Calculated properties

Crystal; Symmetry; Functional; Refractive index at 589 nm in a direction 39° from the b axis; Index of refraction at 21° to the a-axis for a wavelength of 589 nm; Refractive index (589 nm, 19° from c)
Fr4CuSi2O7; P-1; r2SCAN shifted to the HSE06 gap; 1.66; 1.68; 1.74